Formula & Space group & Functional & Density of states within about 0.2 eV of the Fermi energy [states/eV per atom] \\
\hline
tetragonal PdNiAl4 & P4/mmm, No. 123 & LDA & 0.456 \\